DFT results

Task: estimate the r2SCAN on HSE06 geometries result for N on O's site next to interstitial Li in monoclinic HfO2 [P21/c] (charge +1, spin 1/2, on the O site with 3 Hf at a mean 2.08 Å, about C1 symmetry) (remark: this charge is never the stable one).
Answer: combined contribution of all hafnium atoms to the net spin magnetisation -0.01 electrons, combined contribution of all lithium atoms to the net spin magnetisation 0.00 electrons, combined contribution of all nitrogen atoms to the net spin magnetisation 0.82 electrons and combined contribution of all oxygen atoms to the net spin magnetisation 0.18 electrons